First-principles data

When an Au-on-Ag substitution (AuAg) in Y4Ag [I4/m, tetragonal] (1 in 5) is calculated with r2SCAN meta-GGA, the lattice parameter a is 8.937 Å, the c is 3.684 Å, the mean dopant-site bond length (CN = 8) is 3.082 Å and the change in cell volume per atom is -0.263 %. When Lu substituting for Ag in chalcopyrite AgInS2 [I-42d] (12.5% Lu) is calculated with DFT (PBEsol), the lattice parameter a is 5.835 Å, the c is 11.53 Å, the mean dopant-site bond length (CN = 4) is 2.546 Å and the change in cell volume per atom is 2.906 %. We ran r2SCAN meta-GGA on SnSi2Ge3 [Cc, monoclinic] and found that its lattice parameter a is 7.008 Å, its lattice constant b is 12.16 Å and its c is 6.999 Å. We ran DFT (PBEsol) on a (110) film of AgZnTe2 (about 9 Å thick) and found that its lattice parameter a is 7.444 Å, its lattice constant b is 7.444 Å, its average nearest-neighbor distance ⟨dNN⟩ is 2.601 Å and its thickness d from the bottommost to the topmost atom is 7.198 Å. We ran r2SCAN meta-GGA on a Ti-on-Nb substitution (TiNb) (next to 9 Nb and 5 Ta) in Ta2Nb5 [C2/m, monoclinic] (1 in 20) and found that its lattice parameter a is 9.891 Å, its lattice constant b is 4.673 Å, its c is 5.473 Å, its mean dopant-site bond length (CN = 14) is 3.045 Å and its change in cell volume per atom is -0.223 %. When Ni substituting for Co (site 5 of 5) in FeCo9 [P-6m2] (11.1% Ni) is calculated with r2SCAN meta-GGA, the lattice parameter a is 2.478 Å, the c is 20.31 Å, the mean dopant-site bond length (CN = 12) is 2.488 Å and the change in cell volume per atom is -0.225 %. When Zn6S3SeTe2 [Cm, monoclinic] is calculated with r2SCAN meta-GGA, the lattice parameter a is 20.85 Å, the lattice constant b is 4.025 Å and the c is 6.950 Å. We ran DFT (PBEsol) on a (100) slab of IrSn4 (about 13 Å thick) and found that its lattice parameter a is 5.669 Å, its lattice constant b is 6.334 Å, its average nearest-neighbor distance ⟨dNN⟩ is 2.668 Å and its thickness d from the bottommost to the topmost atom is 11.87 Å. We ran r2SCAN meta-GGA on Ti3Rh4Au [R-3m, rhombohedral] and found that its lattice parameter a is 4.369 Å, its c is 21.55 Å, its density is 10.52 g/cm³, its average nearest-neighbor distance ⟨dNN⟩ is 2.560 Å and its minimum nearest-neighbour distance is 2.436 Å. We ran r2SCAN meta-GGA on a Ge-on-Al substitution (GeAl) in Sr2CaPt7Al2 [C2/m, monoclinic] (1 in 6) and found that its lattice parameter a is 9.691 Å, its lattice constant b is 5.595 Å, its c is 8.988 Å, its mean dopant-site bond length (CN = 6) is 2.495 Å and its change in cell volume per atom is 0.172 %. When Ir3CuZn4 [I4/mmm, tetragonal] is calculated with r2SCAN meta-GGA, the lattice parameter a is 4.228 Å and the c is 11.91 Å. When In3Ga5As8 [P1, triclinic] is calculated with r2SCAN meta-GGA, the lattice parameter a is 4.118 Å, the lattice constant b is 7.135 Å and the c is 14.32 Å. When a Ge-on-O substitution (GeO) in delafossite copper indium oxide [R-3m, rhombohedral] (1 in 26) is calculated with HSE06 hybrid DFT, the lattice parameter a is 3.327 Å, the c is 17.64 Å, the average distance from the impurity site to its closest neighbour is 2.097 Å and the change in cell volume per atom is 2.744 %. We ran HSE06 hybrid DFT on mercuric telluride [P3221, trigonal] and found that its lattice parameter a is 4.743 Å and its c is 10.37 Å. We ran r2SCAN meta-GGA on Pd9AuSn2 [P4/mmm, tetragonal] and found that its lattice parameter a is 4.016 Å and its c is 11.81 Å. We ran r2SCAN meta-GGA on a Pb-on-In substitution (PbIn) in TiAl3-type Pd3In (1 in 8) and found that its lattice parameter a is 4.131 Å, its c is 7.542 Å, its mean dopant-site bond length (CN = 12) is 2.863 Å and its change in cell volume per atom is 0.633 %.